Computed values

| Compound | Symmetry | Case | Theory | Result |
|---|---|---|---|---|
| GeSe2 | Fdd2 | (100) in-plane biaxial strain of +2.4% | DFT-r2SCAN | longest Se bond length in the first coordination shell 2.391 Å; lattice strain perpendicular to the (100) planes -1.412 % |
| MgPb2Se3 | Immm | (001) in-plane biaxial strain of +2% | DFT-HSE06 | longest Se bond length in the first coordination shell 3.163 Å; lattice strain perpendicular to the (001) planes -1.310 % |
| As4Se2S3 | C2/c | -1.2% axial strain in the [100] direction | r²SCAN+D3(BJ) | longest Se bond length in the first coordination shell 2.458 Å; mean strain normal to the load axis 0.140 % |
| C2HgN2Se2 | P2_1/c | -1% axial strain in the [010] direction | HSE06+D3 | longest Se bond length in the first coordination shell 1.821 Å; mean strain normal to the load axis 0.281 % |
| Zr2In2Se3S3 | Pm | (001) in-plane biaxial strain of +3% | DFT-r2SCAN | longest Se bond length in the first coordination shell 2.843 Å; lattice strain perpendicular to the (001) planes -0.362 % |
| Mg8SeTe7 | Pmm2 | +1.5% axial strain in the [010] direction | DFT-HSE06 | longest Se bond length in the first coordination shell 2.653 Å; mean strain normal to the load axis -0.508 % |
| TiZrSe3Te | Cm | pressurized to 1.5 GPa | r²SCAN+rVV10 | longest Se bond length in the first coordination shell 2.669 Å; volume change -4.310 % |
| Ga4S4SeTe | C2/m | pressurized to 3 GPa | DFT-PBEsol | longest Se bond length in the first coordination shell 2.986 Å; volume change -4.271 % |
| Ti3HfSe8 | C2/m | (001) in-plane biaxial strain of +0.75% | DFT-r2SCAN | longest Se bond length in the first coordination shell 2.691 Å; lattice strain perpendicular to the (001) planes -0.534 % |
| Al5Sb3Se3 | Pmm2 | +0.8% uniaxial strain along [010] | DFT-HSE06 | longest Se bond length in the first coordination shell 2.513 Å; mean strain normal to the load axis -0.185 % |
| In3GaSe3S | Cm | -2% biaxial strain in the (100) plane | HSE06+D3 | longest Se bond length in the first coordination shell 2.626 Å; lattice strain perpendicular to the (100) planes 1.269 % |
| Cu2SiSe3 | Cc | +3% biaxial strain in the (100) plane | DFT-r2SCAN | longest Se bond length in the first coordination shell 2.489 Å; lattice strain perpendicular to the (100) planes -1.818 % |
| In2Se | Pnnm | - | DFT-r2SCAN | longest Se bond length in the first coordination shell 3.191 Å |
| HfZr3Se12 | Cm | +3% uniaxial strain along [010] | HSE06+D3 | longest Se bond length in the first coordination shell 2.871 Å; mean strain normal to the load axis -0.675 % |
| HgZnMg2Se4 | Cm | -1% axial strain in the [100] direction | DFT-HSE06 | longest Se bond length in the first coordination shell 2.665 Å; mean strain normal to the load axis 0.301 % |
| Zn4Hg4SeSTe6 | P1 | - | DFT-r2SCAN | longest Se bond length in the first coordination shell 2.716 Å |